Compound  Symmetry  Case  Theory  Result
Au$_{2}$CuZn  P4/mmm  -  r²SCAN  density of states within about 0.2 eV of the Fermi level 0.264 states/eV per atom
Pd$_{7}$Ir  Fm$\bar{3}$m  -  r²SCAN+rVV10  density of states within about 0.2 eV of the Fermi level 1.584 states/eV per atom
BaScAu$_{2}$Ga$_{2}$  P$\bar{3}$m1  -  r²SCAN+SOC  density of states within about 0.2 eV of the Fermi level 0.483 states/eV per atom
Fe$_{5}$Ga  Cmmm  under biaxial strain of +1.6% in the (001) plane, other dimensions fixed  LDA  density of states within about 0.2 eV of the Fermi level 0.929 states/eV per atom; spin polarisation near the Fermi level -21.81 %; largest spin moment on one atom 2.384 μB